{"formula": "α-cristobalite SiO2(101) with 4.9 single silanols per nm²", "case": "band of the O-H stretch of hydrogen-bonded OH bonded to Hf and Si (one mode per cell) at the reacting site before the step O-HfCl3* + H2O2 → O-HfCl2(OOH)* + HCl (earlier: HfCl4 binds at O-H and loses Cl as HCl), 1.6 nm² cell", "xc": "r²SCAN+rVV10", "remark": "not checked against measurements", "IR band intensity per simulation cell (electric field along the surface normal) [km/mol]": 0.2}
{"formula": "amorphous InGaZnO4 with 6.9 OH per nm²", "case": "band of the antisymmetric C-H stretch of CH3 bonded to Al (4 modes per cell) at the reacting site before the step O-H* + O-AlMe2* → (O)2AlMe* + CH4 (earlier: AlMe3 monomer binds at O-H and loses Me as CH4), 1.2 nm² cell", "xc": "GGA-PBEsol", "remark": "not checked against measurements; one small patch, and a learned potential made the glass; rough, from few k-points", "IR band intensity per simulation cell (sum over both field directions parallel to the surface) [km/mol]": 73}
{"formula": "otherwise H-covered Si(110)", "case": "band of the rock of CH3 bonded to Si (mixed with the rock of CH3 bonded to Ga; 2 modes per cell) at the reacting site after the step Ga(CH3)3(g) → Ga(CH3)2* + CH3* (at two bonded surface atoms (bare Si and bare Si)), 1.3 nm² cell", "xc": "r²SCAN+rVV10", "remark": "not checked against measurements; the product may have lower forms", "IR band intensity per simulation cell (electric field along the surface normal) [km/mol]": 13}
{"formula": "β-phase Si3N4 (0001) surface with areal densities of 6.0 NH2/nm² and 6.0 NH/nm²", "case": "band of the Si-N stretch of NH2 bonded to Si (one mode per cell) at the reacting site after the step N-H* + SiMe2(NMe2)2 → N-SiMe(NMe2)2* + CH4, lateral cell size 1.5 nm²", "xc": "r²SCAN+rVV10", "remark": "not checked against measurements; the product may have lower forms", "IR band intensity per simulation cell (electric field along the surface normal) [km/mol]": 12}